V6PbBa2O18 in C222 | HISS (remark: doubtful: the cell and its end members may not have kept one structure) | alloy formation enthalpy from the C222 parent compounds BaV2O6 and PbV2O6 5.289 meV per atom